Calculated properties

Task: estimate the DD-r2SCANH result for AlV3O9 in C2/c, No. 15.
Answer: offset of the lowest direct gap above the band gap computed with DD-r²SCANH 0.00 eV

Task: estimate the r²SCAN result for the (10-1) surface of SrSn(PO4)2 in C2/c.
Answer: surface energy per unit area 0.95 J/m2

Q: What does r2SCAN, without spin-orbit coupling, over all directions give for MgMoN2 in P6_3/mmc, No. 194?
A: The electron effective mass is 0.64 m_e.

Q: What does r²SCAN give for Ba4Lu6O13 in Iba2?
A: The density is 7.88 g/cm3, the energy relative to competing phases is 64 meV per atom and the cohesive energy Ec is 6.54 eV atom⁻¹.

Task: estimate the r²SCAN result for Ti2CuSi2 in C2/m.
Answer: G 87 GPa and Young's modulus (Y) 220 GPa

Task: estimate the r2SCAN+rVV10, from the elastic constants result for In2Ga4O9 in P-3c1, No. 165.
Answer: vL (polycrystal) 6.94 km s⁻¹, shear-wave speed in the polycrystal 3.54 km s⁻¹ and elastic Debye temperature 536 K

Q: What does HSE give for Cu2BeGeS4 in I-42m, No. 121?
A: The magnetic moment per atom is 0.00 μ_B/atom.

Task: estimate the r2SCAN+rVV10 result for Cu2CdSiTe2Se2 in Fmm2, No. 42.
Answer: κL along a at 300 K (BTE, r2SCAN) 3.44 W m-1 K-1, lattice contribution to the thermal conductivity along b at 300 K (Boltzmann transport, r2SCAN meta-GGA) 3.35 W m-1 K-1, c-axis lattice thermal conductivity at 300 K from the Boltzmann transport equation with r2SCAN 2.79 W m-1 K-1, phonon MFP at 50% of cumulative κL at 300 K from the Boltzmann transport equation with r2SCAN 98.9 nm, isotope-pure κph at T = 300 K, averaged over directions (BTE, r2SCAN) 3.22 W m-1 K-1 and r2SCAN BTE 4ph share of heat-carrying phonon scattering at T = 300 K 17.0 %